Simulation summary

r2SCAN on HSE06 geometries gives Si-site Tc in alpha-quartz silicon dioxide (P3₂21) (charge +1, spin 1, about C2 symmetry, nucleus: Si with 4 O at 1.59 to 1.67 Å, 3.21 Å from the atom with the most spin, mean of 2 alike) (remark: the isotropic part lacks core polarization) an isotropic ²⁹Si hyperfine coupling a of -8.57 MHz and an axial ²⁹Si hyperfine coupling b (A∥ = a + 2b) of -1.07 MHz.
transition-state theory on HSE06-D3(BJ)//r2SCAN+rVV10 with a CCSD(T) cluster correction gives the reaction SiH3(g) + H* → SiH4(g) (abstraction by a radical) at a surface Si atom that is rebonded to a step on H-covered Si(001)-2×1 with rebonded SB steps (4.73 nm² cell) (remark: r2SCAN+rVV10 missed its lab check on barriers; a barrierless path may exist; the surface has already gained unpaired spins) a log10 of the rate constant of crossing the barrier in s⁻¹ (from the adsorbed state, 400 °C) of 11.1 and a log10 of the rate constant of crossing the barrier in s⁻¹ (from the adsorbed state, 600 °C) of 12.0.
HSE06 on r2SCAN geometries gives an H atom (neighbours Zn at 1.70 Å (which has 3 O), Zn at 1.71 Å (3 O); nearest O at 2.62 and 2.65 Å) at an O vacancy with one H 2.3 Å away (charge -1; as H on metal; the missing O was bonded to 2 In and 1 Zn; the metals nearest to the vacant site are In at 1.6 Å, In at 1.8 Å, Zn at 2.3 Å, Zn at 2.8 Å and Zn at 3.3 Å) in amorphous indium gallium zinc oxide with an atomic ratio of In:Ga:Zn = 2:1:2 (remark: such values missed their lab check, which had only other elements; a learned potential made the glass; metals trap two of the electrons, and in HSE06 such forms are almost never as stable as charge +1) a quadrupole coupling C_Q of ²H of 0.053 MHz and a field-gradient asymmetry η of 0.56.
TASK on r2SCAN+rVV10 geometries gives 2H-MoS2 (P63/mmc) with Si on 2.08% of the S sites (7.7×10²⁰ cm⁻³) (bulk layered crystal, periodic array of neutral dopants, at the undoped r2SCAN+rVV10 lattice, no spin-orbit coupling) (remark: not checked against measurements; the valence band edge is ill-defined) a calculated mean energy of the impurity band in the gap (above the valence band edge) of 0.26 eV, a calculated bottom of the impurity band in the gap (above the valence band edge) of 0.19 eV, a calculated top of the impurity band in the gap (above the valence band edge) of 0.43 eV, a filling of the impurity band in the gap of 0.0 %, a share on Si of the impurity band in the gap of 22 % and a share on Si's neighbors of the impurity band in the gap of 23 %.